First-principles data

formula; space group; theory; result
Ho2Zn17; P63/mmc; r2SCAN; "plasma frequency ωp 4.06 eV; rms electron group velocity at EF 6.48 ×10⁵ m/s; resistivity–mean free path product (ρλ) 20.9 ×10⁻¹⁶ Ω m²; minimum unscreened plasma frequency 3.98 eV; highest plasma frequency ωp in any direction 4.20 eV; figure of merit ρλ along the optimal transport axis 19.7 ×10⁻¹⁶ Ω m²"
C14 NdOs2; -; r2SCAN; "PDOS(EF) of neodymium 5d orbitals per eV per atom of Nd 0.39; PDOS(EF) of osmium 5d orbitals per eV per atom of Os 1.16"
Hf2Ni3Ag; P4mm; r2SCAN; "CIE L* 71; a* 1; CIE 1976 b* coordinate -6; C*ab 6"
BaIn2Ga4; Immm; r2SCAN; "hyperbolic window width 0.00 eV; absorptive part ε2 of the interband dielectric function averaged from 800 to 2500 nm 32"